Simulation summary

ZnPbGeO4 (Pmc2_1, #26)
functional: HSE
lowest optical phonon at the zone centre (negative if imaginary): 32.76 cm⁻¹

InBiTe2 (R3m, #160)
functional: RPA@r²SCAN
energy of formation: -0.23 eV/atom